a Si dangling bond (backed by two O and one Si) with added F near the interface of SiO2 on Si0.75Ge0.25(110) strained to Si, 1.4 Å into the amorphous SiO2 from interface 1 by DFT-r2SCAN (remark: one site in one model; the site was built around H, so may be tight; a lower structure may be missing; not checked against measurements) => E_b(F) at constant q = 0 (vs. free F atom, E_b > 0 means bound) 6.69 eV, binding energy of F in the p-type limit (E_F at the Si0.75Ge0.25 VBM, free-atom reference, positive if bound) 6.64 eV, F binding energy relative to the gas-phase atom (positive when bound, E_F midway between the VBM and CBM of Si0.75Ge0.25) 6.69 eV, energy cost of removing the bound F as a free atom with E_F at the conduction band edge of Si0.75Ge0.25 6.69 eV